We ran r2SCAN on Al$_5$PAs$_4$ in R3m, no. 160 and found that its orientationally averaged effective hole mass (harmonic average) is 0.293 m0. When SrYScTe4 in P2/m (+0.8% biaxial strain in the (001) plane) is calculated with r2SCAN, the E$_{strained}$ − E$_{unstrained}$ is 0.992 meV/atom and the direction-averaged in-plane stress σ$_{ip}$ (positive for tension) is 0.545 GPa.